{"compound": "3C-silicon carbide", "space_group": "F-43m", "system": "Pt_Si defect, q = +2, no scattering by free electrons or holes", "method": "PBEsol (partly with r2SCAN force constants) + T-matrix and Boltzmann transport", "remark": "the same calculation in r2SCAN missed its lab check on dopants that give free carriers; the defect's scattering is probably a little low; rough, as it's largely extrapolated to long waves; from a small supercell, whose images affect the defect strongly", "lattice thermal conductivity at 300 K (1e21 defects/cm³) [W/(m K)]": 40.6}